Simulation summary

We ran r2SCAN molecular dynamics on the recoil ejection of SiF from the surface of β-Si3N4(0001) with 6.0 NH2 and 6.0 NH per nm², then modified (NH2 replaced by F: 0.7 per nm²) (recoil: 21.81 eV to whole SiF, direction: outward normal, Si-N bonds to surface: 3, depth of group's Si below highest atom: 2.32 Å, cell: 1.50 nm², temperature: 0 K, one trajectory) and found that its PE gain (t = 62.81 fs) is 16.65 eV, its PE gain (t = 82.31 fs) is 16.09 eV, its PE gain (t = 110.78 fs) is 16.51 eV and its PE gain (t = 145.65 fs) is 16.47 eV.
We ran DD-r2SCAN on a vacancy on the Sn sublattice in rutile SnO2 (total magnetic moment 0 μB for q = 0 and 1 μB for q = -1, metastable configuration at q = 0) (remark: the same atoms are lower as another defect; a lower electronic state was found; one vibration describes it poorly; from an extrapolated curve; such values missed their lab check) and found that its Huang-Rhys parameter for charge state -1, from the relaxed geometry of charge state 0 is 120.